- amorphous SiO<sub>2</sub> with fluorine, reconstructed, one impact of a neutral 25 eV Ar atom, at normal incidence onto a 0 K slab, aimed 0.1 Å from the highest Si, flight line 0.89 Å from F (height 0.8 Å above the top) and 0.10 Å from Si (depth 0.4 Å below the top): r2SCAN molecular dynamics (remark: one trajectory, not a mean; a learned potential made the glass) largest recoil energy imparted to any one fluorine atom of the target 10.95 eV